Computed values

The (11-20) surface plane of La2Rh (space group R-3m) (8.5 Å slab) was studied in hybrid DFT (HSE06), where its density of states within about 0.2 eV of the Fermi energy equals 0.857 states/eV per atom.
The (1 1 0) surface plane of Ti4NbRu5 (space group P4/mmm) (6.5 Å slab) was studied in BLYP, where its density of states within about 0.2 eV of the Fermi energy equals 0.811 states/eV per atom.
A (100)-oriented slab of HfVGa (~9 Å thick, indexed on the ordered crystal's axes, outermost Ga replaced by Al) was studied in hybrid DFT (HSE06), where its density of states within about 0.2 eV of the Fermi energy equals 0.622 states/eV per atom.
Within DFT (r2SCAN), the (110) surface of Sn3AsTe2 (space group I4/mmm) (9.1 Å film) is found to have a density of states within about 0.2 eV of the Fermi energy of 0.431 states/eV per atom.
The (100) surface of CaFePN (space group P4/nmm) (7.3 Å film) was studied in v2-sregTM, where its density of states within about 0.2 eV of the Fermi energy equals 0.289 states/eV per atom, its spin polarization near the Fermi level equals 22.19 % and its largest local spin magnetic moment μ_spin equals 1.463 μB.
The (11-20) surface of ZrNb2MoN4 (space group P3m1) (6.0 Å film) was studied in DFT (r2SCAN), where its density of states within about 0.2 eV of the Fermi energy equals 0.501 states/eV per atom.
Within hybrid DFT (HSE06), the (1 1 0) surface plane of Y4AgZn (space group P4/mmm) (12.5 Å slab) is found to have a density of states within about 0.2 eV of the Fermi energy of 0.953 states/eV per atom.
The (1 0 0) surface plane of SrIrBN (space group P4/nmm) (13.1 Å slab) was studied in rMS-RPBEl, where its density of states within about 0.2 eV of the Fermi energy equals 0.493 states/eV per atom.
A (100)-oriented slab of CuAl8 (thickness ≈ 8 Å, indexed as {110} in the underlying cubic cell, Ga substituted for the outermost Al) was studied in BEEF-vdW (remark: doubtful), where its density of states within about 0.2 eV of the Fermi energy equals 0.357 states/eV per atom.
Within hybrid DFT (HSE06), a 2D form of CoPt3Se8 (space group R-3m) (layer count 2) is found to have a density of states within about 0.2 eV of the Fermi energy of 0.238 states/eV per atom.
A (001)-oriented slab of NiHfAs2 (~13 Å thick, indexed on the ordered crystal's axes, outermost As replaced by Bi) was studied in optB86b-vdW, where its density of states within about 0.2 eV of the Fermi energy equals 0.432 states/eV per atom.
Within rev-vdW-DF2, Sc2SbSe (space group P-6m2) is found to have a density of states within about 0.2 eV of the Fermi energy of 0.487 states/eV per atom and a mean Fermi speed of 3.974 10⁵ m/s.